1. 4H-SiC (space group P63mc), Re on Si's site, 4H polytype, charge 0, spin 1/2, on the hexagonal site of Si, about Cs symmetry, nucleus: Si with 4 C at 1.88 to 1.89 Å, 3.13 Å from the atom with the most spin: HSE06 (remark: a mean over unlike nuclei or directions; the isotropic part lacks core polarization) principal ²⁹Si hyperfine value (smallest in size) -47.0 MHz, principal ²⁹Si hyperfine value (middle in size) -47.0 MHz, principal ²⁹Si hyperfine value (largest in size) -57.0 MHz